Computed values

gaseous CrO2F⁻ (triplet, anion of: fluorodioxochromium) was studied in B2GP-PLYP-D3(BJ)//ωB97X-D3(BJ) (remark: the singlet is spin-contaminated, so the true gap may differ much), where its singlet–triplet electronic energy gap (ES − ET) equals 0.29 eV. B at an interstitial site (Bᵢ) in GaAs (defects of charge +1 at 1 × 10²⁰ cm⁻³, no scattering by free electrons or holes) was studied in PBEsol (partly with r2SCAN force constants) + T-matrix and Boltzmann transport (remark: the same calculation in r2SCAN missed its lab check on dopants that give free carriers; the defect's scattering is probably a little low; from a small supercell, whose images affect the defect strongly), where its lattice thermal conductivity at 300 K with a boundary scattering length of 20 nm equals 4.43 W/m-K, its lattice thermal conductivity at 300 K with a boundary scattering length of 100 nm equals 7.66 W/m-K and its lattice thermal conductivity at 300 K with a boundary scattering length of 1000 nm equals 12.5 W/m-K. Fe replacing Ti at the I2 fault, (0001) plane, in Ti in P6₃/mmc was studied in RPBE on r2SCAN geometries (remark: not checked against measurements), where its segregation energy at the site closest to the fault plane (negative = bound) equals -0.158 eV. Within r2SCAN-D4//ωB97X-D3(BJ), MoO⁻ formation by electron attachment to gas-phase MoO₂ with loss of a neutral oxygen atom (remark: not checked against measurements; a ground state's spin is unsure) is found to have a thermochemical threshold at 0 K of 5.67 eV. Within RPBE//rev-vdW-DF2, C₂H₄* ⟶ 2 CH₂* on tetragonal MoSi₂(112) with Si termination (remark: not checked against measurements) is found to have a reaction energy with each species adsorbed separately of 0.22 eV. Li on C's site in 4H-SiC in P63mc (4H polytype, quasi-cubic (k) C site, charge -1, Li relaxed off the site, like an interstitial beside a vacancy, no free-carrier scattering, averaged over directions) was studied in HSE06 (partly with r2SCAN force constants) + T-matrix and Boltzmann transport (remark: the same calculation in r2SCAN missed its lab check on dopants that give free carriers; the defect's scattering is probably a little low; from a small supercell, whose images affect the defect strongly), where its number density of defects degrading the 300 K lattice thermal conductivity by 10% equals 4.5e+18 per cm³ and its number density of defects degrading the 300 K lattice thermal conductivity by 50% equals 7.2e+19 per cm³. Within ωB97M(2)//PBE0-D3(BJ), the gas-phase reaction Mg(OMe)2 → Mg(OMe) + OMe (remark: not checked against measurements) is found to have a bond dissociation enthalpy (BDE) at 298 K of 376.5 kJ mol⁻¹. An Al interstitial (Alᵢ) in α-Al₂O₃ in R-3c (charge -2, spin 1/2, about C3 symmetry, nucleus: Al with 6 O at 2.00 to 2.14 Å, 2.41 Å from the atom with the most spin) was studied in PBEsol on HSE06 geometries (remark: the state is in doubt; the isotropic part lacks core polarization), where its isotropic hyperfine parameter a for ²⁷Al equals 79.0 MHz and its axial part b of the aluminum-27 hyperfine interaction (A∥ = A_iso + 2b) equals 2.30 MHz. Within PBEsol ΔSCF on r2SCAN+rVV10 geometries, a C atom (bonded to 3 H and C; one of 2 alike) of intact adsorbed tricarbonyl(2,3-dimethylbutadiene)ruthenium on clean W(110) (adsorbate coverage of 0.88 per nm²) (remark: not checked against measurements; at best metastable, as a reacted form is lower; a charge-transfer final state, so the main line may lie higher) is found to have a core-level C 1s binding-energy shift (relative to C bonded to 3 H and C in gaseous Ru(dmbd)(CO)3, after adding the adsorbate-free surface's work function) of -0.95 eV. O at an interstitial site (Oᵢ) in c-BN (q = +1, 1 unpaired spin, defect density 1e20 cm⁻³, without phonon-carrier scattering) was studied in PBEsol (partly with r2SCAN force constants) + T-matrix and Boltzmann transport (remark: the same calculation in r2SCAN missed its lab check on dopants that give free carriers; the defect's scattering is probably a little low; leaves out scattering by the defect's spin or reorientation; from a small supercell, whose images affect the defect strongly), where its ⟨τph-def⁻¹⟩ at 3 THz equals 0.15 ns⁻¹, its ⟨τph-def⁻¹⟩ at 4 THz equals 0.54 ns⁻¹, its ⟨τph-def⁻¹⟩ at 6 THz equals 3.7 ns⁻¹, its ⟨τph-def⁻¹⟩ at 8 THz equals 23 ns⁻¹, its ⟨τph-def⁻¹⟩ at 12 THz equals 130 ns⁻¹ and its ⟨τph-def⁻¹⟩ at 16 THz equals 110 ns⁻¹. the reaction TaF* + H* → Ta* + HF* on N-terminated ε-TaN(10-11) was studied in harmonic transition-state theory on rev-vdW-DF2 (remark: this method missed its lab check on barriers; freeing the products takes more than this barrier; a reactant or product has no intact minimum), where its log10 k_fwd (s⁻¹ per site, unit coverages) at 200 °C equals -24.5, its log10 k_fwd (s⁻¹ per site, unit coverages) at 300 °C equals -17.9 and its log10 k_fwd (s⁻¹ per site, unit coverages) at 400 °C equals -13.1. a complex of an O vacancy and 2 substitutional La (replacing 2 neighboring Hf) close to the amorphous HfO₂/amorphous InGaZnO₄ interface (in the amorphous HfO₂, 0.0 Å away from interface 1) was studied in r2SCAN (remark: one site in one model; shallow levels aren't counted; includes a wider rearrangement of the stack), where its stable charge state q for any EF in the a-InGaZnO₄ gap equals 0.00 e.